Si, complex formed by a lattice vacancy and Ge at a substitutional site, total spin moment of 1 μB in the +1 charge state and 0 μB in the 0 charge state by HSE (remark: the spin is unsure; a lower electronic state was found; such values missed their lab check) → effective vibrational energy ħΩ of the charge +1 state along the +1/0 configuration coordinate 12 meV, energy released on relaxing charge state 0 from the equilibrium geometry of charge state +1 to its own 0.49 eV, SHR in charge state 0, from the geometry of charge state +1 38, effective vibrational energy ħΩ of the charge 0 state along the +1/0 configuration coordinate 13 meV, emission bandwidth at 0 K for electron capture by a center of charge +1 0.13 eV
gas-phase reaction WO2(OtBu)2 → WO2(OH)(OtBu) + Me2C=CH2 by CCSD(T)//ωB97M-V (remark: not checked against measurements) → enthalpy of activation at 298 K (one step) 189.1 kJ/mol
the reactant complex of the gas-phase reaction Si(CH3)3(N(CH3)2) + cyclo[OSiH2OSiH2OSiH2OSiH2] → Si(CH3)3(OSiH2OSiH2OSiH2OSiH2N(CH3)2), singlet; second reactant: a molecular model of a siloxane ring of four Si; surface modeled: silica by r²SCAN-D4//ωB97X-D3(BJ) (remark: not checked against measurements) → enthalpy relative to the separated reactants at 298 K -17.6 kJ/mol
Ti-site W at the (131) twin boundary in the C54 phase of TiSi2, Ti-site substitution at a distance of 1.0 Å from the boundary plane, 0.73 nm² per solute atom, lattice parameters ordered a < b < c by r²SCAN (remark: not checked against measurements) → ΔE_seg from a substitutional site in bulk TiSi2 (negative = attractive) 0.28 eV